Relaxed structures from a DFT study of Ga on Si's site near the interface of SiO2 on the polar faces of Al0.25Ga0.75N

They can include metastable forms and reference structures, such as a clean host or a free molecule. Learned potentials proposed many of the starting structures, and made any amorphous part.

A periodic cell (Al20Ga60H6N75O73Si32, charge +1), relaxed in r2SCAN:
266
Lattice="11.4786 0 0 -0.4415 11.4701 0 0.8757 -0.6175 24.9292" pbc="T T T"
N 2.286 8.825 0.444
N 8.468 7.164 0.515
N 4.617 11.047 0.605
N 9.389 4.14 0.696
N 3.279 5.699 0.734
N 0.141 6.431 0.701
N 5.399 7.918 0.702
N 6.226 4.881 0.761
N 1.872 0.393 0.868
N 10.365 1.112 0.935
N 7.215 1.889 0.879
N 1.023 3.378 0.856
N 10.746 9.547 0.851
N 7.776 10.308 0.858
N 4.12 2.68 0.961
Ga 10.277 7.696 1.234
Ga 4.076 9.284 1.225
Ga 3.734 0.831 1.315
Ga 11.143 4.686 1.336
Ga 8.019 5.39 1.266
Ga 1.9 7.019 1.261
Ga 7.201 8.502 1.321
Al 1.043 10.046 1.287
Ga 6.789 0.07 1.361
Ga 9.008 2.374 1.409
Ga 2.772 3.958 1.437
Al 5.003 6.16 1.389
Al 9.479 10.836 1.443
Al 0.585 1.638 1.456
Ga 5.899 3.154 1.505
N 10.268 7.712 3.22
N 4.099 9.217 3.232
N 1.096 9.974 3.207
N 6.771 0.079 3.314
N 3.721 0.845 3.292
N 0.622 1.634 3.325
N 11.165 4.681 3.29
N 8.029 5.438 3.257
N 5 6.209 3.29
N 1.964 7.005 3.259
N 7.152 8.475 3.271
N 9.441 10.784 3.32
N 8.972 2.394 3.359
N 5.904 3.195 3.42
N 2.802 3.987 3.372
Ga 1.945 0.318 3.878
Ga 10.323 1.112 3.932
Ga 4.117 2.644 3.948
Ga 1.025 3.425 3.948
Ga 9.389 4.2 3.926
Al 6.313 4.967 3.926
Al 3.254 5.741 3.91
Ga 0.159 6.474 3.873
Ga 8.51 7.213 3.897
Al 5.417 7.98 3.872
Al 2.376 8.751 3.885
Ga 10.779 9.49 3.865
Ga 7.659 10.263 3.921
Ga 4.568 11.011 3.921
Ga 7.207 1.865 3.971
N 1.937 0.336 5.829
N 6.325 4.969 5.826
N 3.231 5.753 5.818
N 5.414 8.022 5.787
N 2.402 8.735 5.818
N 10.776 9.508 5.819
N 10.32 1.107 5.872
N 7.193 1.835 5.911
N 4.115 2.645 5.892
N 0.994 3.439 5.885
N 9.443 4.21 5.881
N 0.184 6.448 5.857
N 8.524 7.241 5.857
N 7.625 10.303 5.883
N 4.599 11.004 5.891
Al 1.926 6.98 6.422
Al 6.767 0.082 6.483
Ga 3.701 0.836 6.478
Ga 0.618 1.618 6.474
Ga 8.983 2.393 6.458
Ga 5.899 3.182 6.489
Ga 2.783 3.955 6.452
Al 11.184 4.695 6.454
Ga 8.079 5.458 6.517
Ga 5.01 6.244 6.503
Ga 10.305 7.739 6.46
Ga 7.175 8.501 6.498
Al 4.141 9.251 6.453
Ga 1.056 10.028 6.458
Ga 9.433 10.774 6.451
N 11.188 4.67 8.348
N 1.93 6.96 8.33
N 6.77 0.104 8.382
N 3.679 0.887 8.437
N 0.656 1.577 8.424
N 8.987 2.383 8.381
N 2.814 3.919 8.396
N 10.283 7.775 8.417
N 4.183 9.229 8.369
N 1.071 10.096 8.429
N 9.448 10.766 8.393
N 5.871 3.226 8.45
N 8.04 5.443 8.478
N 5.064 6.245 8.504
N 7.14 8.479 8.469
Al 4.123 2.673 8.939
Ga 0.125 6.465 8.943
Ga 2.386 8.761 8.919
Ga 10.318 1.099 8.981
Ga 7.216 1.905 9.02
Ga 1.038 3.389 9.031
Ga 9.421 4.164 9.021
Ga 3.279 5.687 9.027
Ga 7.669 10.281 9.007
Ga 4.568 11.041 9.024
Al 1.967 0.369 9.054
Al 6.322 4.951 9.137
Ga 8.521 7.24 9.103
Ga 10.789 9.54 9.086
Al 5.426 8.007 9.154
N 4.085 2.737 10.784
N 10.311 1.118 10.885
N 9.445 4.103 10.938
N 0.152 6.5 10.875
N 2.37 8.689 10.853
N 7.708 10.291 10.923
N 2.005 0.397 11.004
N 7.269 1.917 10.969
N 0.992 3.314 10.987
N 3.205 5.726 11.019
N 4.547 11.027 11.006
N 6.319 4.937 11.109
N 8.541 7.248 11.05
N 5.353 8.08 11.146
N 10.841 9.586 11.099
Al 1.88 6.963 11.194
Ga 6.8 0.115 11.519
Ga 3.822 1.001 11.521
Ga 11.205 4.68 11.528
Al 0.561 1.538 11.569
Al 9.027 2.364 11.569
Ga 5.835 3.082 11.573
Ga 2.756 3.903 11.629
Ga 1.204 10.061 11.591
Ga 9.438 10.836 11.573
Ga 8.159 5.414 11.665
Ga 10.331 7.748 11.738
Ga 7.219 8.547 11.692
Al 3.958 9.344 11.655
Ga 4.972 6.229 11.815
O 5.109 1.928 12.992
O 2.726 9.773 13.078
O 11.729 0.961 13.186
H 2.758 3.803 13.166
O 6.965 -0.064 13.285
O 9.324 2.135 13.258
O 11.413 5.151 13.263
H 10.497 7.859 13.269
O 8.733 5.251 13.368
O 7.548 8.917 13.455
O 4.919 6.077 13.636
O 9.107 11.039 13.722
Si 10.314 1.087 13.973
Si 7.52 10.413 14.044
Si 10.117 5.234 14.207
Si 5.224 2.247 14.605
O 6.409 3.381 14.727
O 3.189 7.717 14.67
Si 3.008 9.319 14.669
O 4.444 10.002 14.901
O 3.721 2.721 14.99
Si 4.084 6.384 14.99
O 10.182 3.989 15.217
O 10.114 6.547 15.184
O 2.981 5.217 15.284
O 10.637 1.454 15.507
O 5.58 1 15.553
O 6.945 10.495 15.56
O 1.171 3.222 15.699
O 1.857 9.755 15.702
Si 2.717 3.702 15.804
O 7.774 5.574 15.847
Si 5.389 10.902 15.859
Si 11.086 2.946 16.033
Si 7.136 4.059 16.034
O 5.02 6.602 16.33
Si 8.944 6.665 16.294
O 8.645 8.265 16.494
O 10.878 9.748 16.558
O 8.143 2.996 16.723
O 5.918 4.268 17.076
Si 0.947 9.501 17.051
O 3.141 3.573 17.335
Si 9.478 9.407 17.32
O 4.919 10.544 17.353
O 10.624 3.075 17.584
Si 5.55 5.743 17.642
O 8.59 10.734 17.621
O 1.129 8.03 17.664
O 9.43 6.175 17.757
Si 9.066 2.961 18.075
O 1.372 10.627 18.168
O 6.877 6.26 18.466
Si 3.122 4.47 18.68
O 4.341 5.55 18.677
O 1.731 5.24 18.77
O 9.92 8.902 18.801
Si 5.403 -0.468 18.907
O 8.921 1.579 18.875
Si 8.381 5.765 18.932
Si 8.488 0.035 18.96
O 4.464 0.841 19.103
O 8.539 4.15 19.054
Ga 1.34 6.967 19.149
O 6.91 -0.012 19.166
Si 1.671 -0.42 19.738
O 3.412 3.358 19.803
O 4.544 9.732 19.833
O 2.826 7.712 19.921
O 2.094 1.115 20.031
Si 3.576 1.79 20.082
Si 9.953 9.783 20.174
O 11.194 10.807 20.218
O 8.808 6.468 20.315
O 8.66 10.74 20.251
O 11.512 6.71 20.388
Si 3.327 9.031 20.663
O 2.152 10.146 20.705
Si 10.131 7.047 21.079
O 9.987 8.655 21.309
O 4.344 1.846 21.502
O 5.838 -0.263 22.102
O 3.638 8.631 22.23
Si 5.247 1.139 22.599
O 10.046 6.415 22.609
O 6.108 8.615 23.174
O 5.326 4.14 23.254
O 11.474 4.237 23.294
O 1.539 7.3 23.253
O 6.434 1.933 23.379
O 10.179 1.882 23.406
O 8.769 4.072 23.39
O 2.73 4.672 23.362
O 7.367 6.217 23.43
O 1.548 0.87 23.512
O 4.668 6.568 23.538
Si 2.685 8.368 23.535
O 8.2 -0.575 23.588
O 8.682 8.31 23.59
O 10.335 10.316 23.626
Ga 6.018 10.35 23.559
O 4.14 0.612 23.737
Ga 7.015 3.729 23.74
Ga 1.163 5.558 23.653
Si 8.92 6.726 23.709
O 1.999 9.853 23.651
Si 10.197 3.432 23.803
Ga 11.279 0.563 23.872
Si 4.178 5.045 23.862
Si 6.124 7.213 23.854
Si 2.714 -0.074 24.037
Si 8.859 9.836 24.01
H 8.063 1.243 24.782
H 1.93 2.755 24.759
H 11.567 9.021 24.758
H 5.083 2.11 24.877

A periodic cell (Al20Ga60H6N75O73Si32, net moment 1 μB), relaxed in r2SCAN:
266
Lattice="11.4786 0 0 -0.4415 11.4701 0 0.8757 -0.6175 24.9292" pbc="T T T"
N 8.407 7.232 0.542
N 2.258 8.886 0.489
N 3.199 5.726 0.621
N 4.591 11.076 0.595
N 9.342 4.191 0.651
N 6.181 4.915 0.726
N 5.346 7.956 0.693
N 0.98 3.412 0.806
N 7.74 10.34 0.827
N 1.821 0.424 0.884
N 10.323 1.163 0.905
N 7.178 1.932 0.856
N 4.076 2.721 0.943
N 0.091 6.523 0.927
N 10.693 9.605 0.853
Ga 1.911 7.077 1.233
Ga 4.048 9.334 1.242
Ga 6.756 0.112 1.341
Ga 3.697 0.867 1.288
Ga 11.096 4.699 1.264
Ga 7.967 5.429 1.251
Al 4.939 6.183 1.337
Ga 10.179 7.795 1.256
Ga 7.134 8.556 1.338
Al 0.991 10.09 1.312
Al 0.543 1.678 1.445
Ga 8.964 2.423 1.381
Ga 2.727 3.999 1.393
Al 9.429 10.894 1.435
Ga 5.857 3.191 1.486
N 11.128 4.717 3.24
N 7.987 5.473 3.232
N 4.952 6.236 3.247
N 1.94 7.038 3.238
N 10.221 7.757 3.227
N 4.064 9.252 3.232
N 1.054 10.006 3.216
N 6.736 0.115 3.292
N 3.686 0.877 3.271
N 0.584 1.673 3.308
N 8.933 2.435 3.327
N 2.763 4.024 3.329
N 7.105 8.513 3.27
N 9.398 10.825 3.305
N 5.867 3.229 3.397
Ga 1.911 0.357 3.87
Ga 10.282 1.157 3.918
Ga 4.078 2.677 3.926
Ga 0.99 3.466 3.924
Ga 9.354 4.237 3.904
Al 6.27 4.997 3.907
Al 3.219 5.767 3.898
Ga 0.126 6.504 3.853
Ga 8.46 7.243 3.894
Al 5.371 8.003 3.866
Al 2.34 8.784 3.884
Ga 10.737 9.537 3.873
Ga 7.616 10.303 3.919
Ga 4.535 11.049 3.914
Ga 7.171 1.901 3.954
N 1.908 0.36 5.816
N 10.287 1.135 5.848
N 6.29 4.992 5.803
N 3.201 5.774 5.8
N 0.158 6.47 5.829
N 8.488 7.262 5.84
N 5.379 8.038 5.775
N 2.372 8.756 5.807
N 10.741 9.533 5.814
N 7.16 1.859 5.889
N 4.083 2.671 5.866
N 0.966 3.469 5.857
N 9.415 4.236 5.852
N 7.588 10.326 5.868
N 4.568 11.025 5.878
Ga 8.95 2.42 6.443
Ga 2.754 3.977 6.449
Al 11.155 4.718 6.441
Al 1.898 7 6.416
Ga 10.272 7.754 6.444
Al 4.111 9.271 6.449
Ga 9.395 10.805 6.436
Al 6.734 0.107 6.476
Ga 3.674 0.863 6.467
Ga 0.585 1.646 6.454
Ga 5.866 3.204 6.481
Ga 8.047 5.477 6.506
Ga 4.979 6.26 6.504
Ga 7.142 8.521 6.493
Ga 1.028 10.05 6.451
N 11.167 4.684 8.324
N 1.913 6.975 8.318
N 6.741 0.119 8.367
N 3.66 0.902 8.419
N 0.63 1.595 8.394
N 8.959 2.398 8.36
N 5.848 3.235 8.436
N 2.799 3.933 8.385
N 10.254 7.771 8.388
N 4.159 9.238 8.364
N 1.045 10.105 8.423
N 9.409 10.786 8.365
N 8.016 5.448 8.456
N 5.042 6.251 8.496
N 7.115 8.487 8.454
Al 4.103 2.687 8.947
Ga 0.105 6.477 8.941
Ga 2.367 8.767 8.924
Al 1.944 0.393 9.014
Ga 10.291 1.116 8.959
Ga 7.195 1.915 9.019
Ga 1.018 3.408 9.021
Ga 9.401 4.175 9.009
Ga 3.255 5.698 9.041
Ga 10.732 9.542 9.034
Ga 7.633 10.292 8.994
Ga 4.546 11.052 9.024
Al 6.307 4.954 9.134
Ga 8.495 7.241 9.098
Al 5.408 8.012 9.154
N 4.084 2.726 10.788
N 10.301 1.121 10.859
N 9.434 4.1 10.917
N 0.147 6.498 10.862
N 2.345 8.709 10.882
N 7.678 10.288 10.905
N 1.987 0.402 10.964
N 7.262 1.909 10.967
N 0.997 3.318 10.96
N 3.194 5.736 11.029
N 8.529 7.229 11.038
N 10.773 9.57 11.025
N 4.534 11.019 10.998
N 6.321 4.923 11.092
N 5.347 8.065 11.135
Al 1.863 6.965 11.224
Ga 1.1 10.069 11.396
Ga 6.785 0.111 11.531
Ga 3.816 0.99 11.506
Al 0.55 1.556 11.532
Ga 11.198 4.674 11.503
Ga 9.408 10.84 11.531
Al 9.024 2.366 11.552
Ga 5.829 3.074 11.581
Ga 2.744 3.896 11.663
Ga 8.167 5.397 11.675
Ga 10.312 7.736 11.74
Ga 7.216 8.533 11.675
Al 3.972 9.329 11.699
Ga 4.982 6.206 11.811
O 5.153 1.905 13.007
O 11.747 0.972 13.146
O 9.322 2.11 13.242
H 2.799 3.782 13.18
O 11.439 5.102 13.242
H 10.536 7.856 13.25
O 3.016 9.624 13.2
O 6.958 -0.135 13.294
O 8.75 5.21 13.375
O 7.585 8.877 13.438
O 5.04 5.968 13.625
O 9.135 11.016 13.652
Si 10.333 1.065 13.931
Si 7.563 10.371 14.023
Si 10.143 5.165 14.188
Si 5.286 2.133 14.638
O 6.473 3.261 14.82
O 3.34 7.551 14.783
Si 3.193 9.151 14.769
Si 4.256 6.234 15.018
O 3.786 2.556 15.063
O 10.242 3.912 15.204
O 10.169 6.462 15.187
O 4.603 9.794 15.176
O 3.152 5.075 15.322
O 10.677 1.383 15.473
O 5.651 0.871 15.564
O 7.106 10.472 15.575
O 1.244 3.142 15.679
Si 2.802 3.58 15.831
O 1.963 9.524 15.753
O 7.881 5.403 15.942
Si 11.158 2.866 16.002
Si 5.551 10.817 15.972
Si 7.235 3.892 16.122
O 5.245 6.431 16.33
Si 9.044 6.524 16.329
O 8.714 8.115 16.577
O 10.983 9.589 16.649
O 8.244 2.81 16.793
Si 1.068 9.345 17.117
O 6.055 4.106 17.213
O 3.164 3.489 17.381
Si 9.573 9.245 17.388
O 5.215 10.548 17.515
O 10.74 2.954 17.572
Si 5.714 5.617 17.69
O 8.677 10.558 17.746
O 9.591 6.02 17.771
O 1.211 7.93 17.873
Si 9.209 2.792 18.116
O 1.55 10.549 18.129
O 7.044 6.106 18.562
Si 3.242 4.4 18.702
O 4.433 5.52 18.655
O 9.123 1.418 18.948
O 10.019 8.708 18.861
O 1.857 5.148 18.95
Si 8.57 5.608 18.959
Si 8.657 -0.119 19.103
O 8.709 3.995 19.102
Si 5.159 10.925 19.084
O 4.658 0.76 19.277
Ga 1.626 6.877 19.29
O 7.1 -0.113 19.432
Si 1.825 -0.461 19.676
O 3.639 3.307 19.807
O 2.192 1.099 19.919
O 4.68 9.612 19.923
Si 3.677 1.742 20.118
O 11.347 10.715 20.127
Si 10.168 9.628 20.193
O 9.133 6.307 20.312
O 2.925 7.61 20.27
O 8.86 10.553 20.372
O 2.298 10.169 20.706
Si 3.437 9.022 20.797
O 11.862 6.298 20.949
Si 10.344 6.87 21.22
O 10.409 8.484 21.3
O 4.23 1.828 21.631
O 5.811 -0.243 22.092
O 3.667 8.781 22.416
Ga 1.153 5.623 22.625
Si 5.218 1.125 22.651
O 10.04 6.366 22.74
O 2.727 4.792 23.048
O 5.317 4.22 23.182
O 6.194 8.648 23.151
O 10.257 1.978 23.316
O 8.738 4.072 23.342
O 6.379 1.946 23.435
O 11.525 4.358 23.38
O 7.358 6.276 23.446
O 1.559 7.249 23.433
O 1.553 0.902 23.495
O 4.639 6.647 23.511
O 8.756 8.377 23.502
Ga 5.989 10.37 23.541
O 8.167 -0.518 23.585
Si 2.649 8.406 23.623
O 10.305 10.391 23.58
Ga 6.974 3.734 23.71
Si 4.129 5.11 23.72
O 1.857 9.848 23.713
O 4.137 0.531 23.798
Ga 11.273 0.623 23.846
Si 10.2 3.514 23.757
Si 8.886 6.804 23.752
Si 6.099 7.26 23.845
Si 8.837 9.897 23.979
Si 2.67 -0.081 24.052
H 1.881 2.765 24.71
H 8.003 1.28 24.76
H 11.532 9.08 24.76
H 5.072 2.151 24.86

A periodic cell (Al20Ga60H6N75O73Si32, charge -1), relaxed in r2SCAN:
266
Lattice="11.4786 0 0 -0.4415 11.4701 0 0.8757 -0.6175 24.9292" pbc="T T T"
N 8.467 7.16 0.52
N 2.283 8.832 0.453
N 4.613 11.045 0.599
N 9.383 4.14 0.696
N 3.274 5.706 0.734
N 0.136 6.436 0.697
N 5.398 7.92 0.705
N 6.22 4.881 0.762
N 1.866 0.401 0.876
N 10.362 1.116 0.935
N 7.21 1.891 0.878
N 1.018 3.383 0.853
N 10.738 9.548 0.855
N 7.774 10.312 0.862
N 4.116 2.685 0.96
Ga 10.274 7.697 1.235
Ga 4.072 9.287 1.223
Ga 3.732 0.834 1.304
Ga 11.138 4.692 1.331
Ga 8.012 5.389 1.265
Ga 1.895 7.025 1.257
Ga 7.2 8.504 1.318
Al 1.038 10.052 1.28
Ga 6.781 0.071 1.353
Ga 9.002 2.375 1.407
Ga 2.769 3.964 1.431
Al 4.999 6.162 1.386
Al 9.475 10.841 1.444
Al 0.581 1.644 1.457
Ga 5.894 3.156 1.506
N 10.264 7.714 3.22
N 4.097 9.219 3.231
N 1.092 9.976 3.204
N 6.767 0.081 3.309
N 3.719 0.847 3.286
N 0.619 1.638 3.323
N 11.161 4.683 3.285
N 8.025 5.44 3.255
N 4.996 6.211 3.288
N 1.961 7.007 3.257
N 7.149 8.477 3.27
N 9.438 10.787 3.319
N 8.967 2.396 3.355
N 5.901 3.198 3.42
N 2.798 3.99 3.367
Ga 1.942 0.321 3.875
Ga 10.319 1.117 3.932
Ga 4.113 2.646 3.946
Ga 1.021 3.43 3.947
Ga 9.385 4.202 3.926
Al 6.31 4.969 3.926
Al 3.251 5.744 3.908
Ga 0.155 6.475 3.873
Ga 8.506 7.215 3.898
Al 5.414 7.982 3.872
Al 2.372 8.754 3.883
Ga 10.776 9.493 3.865
Ga 7.654 10.267 3.919
Ga 4.565 11.014 3.918
Ga 7.203 1.866 3.97
N 1.937 0.337 5.824
N 6.323 4.97 5.822
N 3.229 5.754 5.813
N 5.412 8.023 5.785
N 2.401 8.736 5.812
N 10.775 9.508 5.815
N 10.319 1.109 5.868
N 7.19 1.835 5.908
N 4.112 2.646 5.888
N 0.991 3.441 5.88
N 9.441 4.211 5.876
N 0.183 6.447 5.851
N 8.522 7.242 5.854
N 7.622 10.305 5.879
N 4.598 11.005 5.888
Al 1.924 6.981 6.421
Al 6.765 0.084 6.485
Ga 3.698 0.837 6.479
Ga 0.617 1.619 6.475
Ga 8.982 2.394 6.458
Ga 5.896 3.184 6.491
Ga 2.778 3.957 6.456
Al 11.182 4.695 6.456
Ga 8.078 5.459 6.521
Ga 5.008 6.244 6.506
Ga 10.303 7.74 6.462
Ga 7.174 8.503 6.5
Al 4.139 9.252 6.453
Ga 1.056 10.029 6.459
Ga 9.432 10.776 6.451
N 11.188 4.668 8.34
N 1.932 6.96 8.32
N 6.768 0.105 8.38
N 3.679 0.885 8.433
N 0.658 1.576 8.419
N 8.986 2.383 8.377
N 5.871 3.227 8.447
N 2.815 3.918 8.392
N 10.283 7.772 8.41
N 4.183 9.229 8.367
N 1.073 10.095 8.425
N 9.448 10.765 8.387
N 8.04 5.441 8.475
N 5.065 6.245 8.501
N 7.139 8.479 8.465
Al 4.121 2.675 8.944
Ga 0.124 6.464 8.947
Ga 2.385 8.756 8.92
Ga 10.317 1.099 8.979
Ga 7.217 1.907 9.023
Ga 1.037 3.391 9.04
Ga 9.424 4.163 9.024
Ga 3.276 5.686 9.034
Ga 7.668 10.281 9.005
Ga 4.568 11.042 9.028
Al 1.968 0.369 9.055
Al 6.324 4.951 9.143
Ga 8.522 7.239 9.108
Ga 10.786 9.537 9.085
Al 5.427 8.007 9.155
N 4.095 2.73 10.779
N 10.316 1.116 10.881
N 9.445 4.101 10.934
N 0.161 6.491 10.868
N 2.372 8.684 10.853
N 7.71 10.289 10.919
N 2.011 0.392 11.004
N 7.272 1.915 10.97
N 1.002 3.31 10.984
N 3.209 5.725 11.013
N 8.548 7.242 11.047
N 4.549 11.023 11.008
N 6.323 4.935 11.109
N 5.355 8.078 11.143
N 10.843 9.58 11.085
Al 1.882 6.954 11.199
Ga 6.808 0.112 11.52
Ga 3.83 1.004 11.525
Ga 11.209 4.674 11.53
Al 0.565 1.539 11.564
Al 9.036 2.365 11.562
Ga 5.835 3.079 11.574
Ga 1.199 10.053 11.58
Ga 9.446 10.832 11.56
Ga 2.759 3.895 11.656
Ga 8.176 5.408 11.671
Ga 7.229 8.539 11.685
Al 3.96 9.338 11.659
Ga 4.973 6.219 11.816
Ga 10.34 7.74 11.754
O 5.109 1.925 12.997
O 2.738 9.753 13.087
O 11.732 0.955 13.18
H 2.813 3.814 13.172
O 6.97 -0.074 13.286
O 9.323 2.119 13.251
O 11.421 5.158 13.26
H 10.537 7.853 13.268
O 8.734 5.262 13.375
O 7.551 8.906 13.45
O 4.928 6.074 13.638
O 9.112 11.028 13.721
Si 10.317 1.078 13.968
Si 7.524 10.399 14.04
Si 10.119 5.237 14.202
Si 5.229 2.238 14.615
O 6.412 3.377 14.728
O 3.199 7.699 14.68
Si 3.013 9.301 14.684
O 4.448 9.99 14.917
O 3.733 2.687 15.021
Si 4.096 6.366 14.998
O 10.194 3.973 15.196
O 10.129 6.531 15.202
O 3.007 5.191 15.299
O 5.612 0.987 15.55
O 10.644 1.445 15.501
O 6.953 10.474 15.558
O 1.185 3.206 15.702
O 1.864 9.735 15.714
Si 2.735 3.678 15.828
O 7.783 5.57 15.864
Si 5.401 10.89 15.869
Si 11.096 2.941 16.022
Si 7.142 4.06 16.034
O 5.038 6.592 16.332
Si 8.962 6.656 16.304
O 8.659 8.258 16.502
O 10.89 9.757 16.571
O 8.149 2.991 16.716
O 5.926 4.257 17.079
Si 0.956 9.465 17.074
Si 9.493 9.403 17.323
O 3.15 3.55 17.356
O 4.936 10.545 17.365
O 10.628 3.068 17.573
O 8.594 10.727 17.622
Si 5.55 5.729 17.651
O 1.111 8 17.668
O 9.434 6.17 17.773
Si 9.072 2.957 18.067
O 1.388 10.608 18.18
O 6.877 6.247 18.477
Si 3.11 4.465 18.692
O 4.346 5.535 18.682
O 1.736 5.236 18.788
O 9.918 8.9 18.809
O 8.924 1.575 18.867
Si 8.382 5.758 18.941
Si 4.97 10.981 18.93
Si 8.498 0.028 18.96
O 4.484 0.827 19.133
O 8.544 4.14 19.053
O 6.924 -0.029 19.178
Ga 1.375 6.964 19.168
Si 1.699 -0.435 19.746
O 3.431 3.353 19.815
O 4.558 9.704 19.836
O 2.099 1.113 20.023
O 2.818 7.687 20.006
Si 3.583 1.787 20.095
Si 9.967 9.777 20.182
O 11.224 10.78 20.238
O 8.798 6.455 20.33
O 8.689 10.757 20.255
O 11.501 6.71 20.38
Si 3.335 9.012 20.68
O 2.195 10.172 20.731
Si 10.136 7.043 21.073
O 9.959 8.65 21.317
O 4.336 1.845 21.527
O 5.822 -0.27 22.093
O 3.661 8.691 22.277
Si 5.254 1.128 22.608
O 10.048 6.41 22.612
O 6.154 8.611 23.171
O 5.319 4.151 23.256
O 11.47 4.24 23.302
O 1.538 7.314 23.259
O 6.437 1.915 23.403
O 10.182 1.885 23.402
O 8.756 4.061 23.396
O 2.725 4.687 23.367
O 7.371 6.22 23.435
O 1.548 0.881 23.517
Si 2.684 8.385 23.532
Ga 6.014 10.345 23.531
O 8.198 -0.576 23.595
Ga 1.156 5.573 23.641
O 4.664 6.586 23.551
O 8.706 8.309 23.61
O 10.335 10.322 23.631
Ga 6.996 3.7 23.736
Si 8.924 6.724 23.709
O 1.958 9.854 23.686
O 4.14 0.603 23.754
Si 10.19 3.435 23.803
Ga 11.281 0.567 23.873
Si 4.179 5.057 23.855
Si 6.128 7.214 23.854
Si 2.709 -0.072 24.04
Si 8.859 9.839 24.013
H 8.045 1.247 24.781
H 1.924 2.758 24.757
H 11.562 9.022 24.762
H 5.091 2.114 24.875
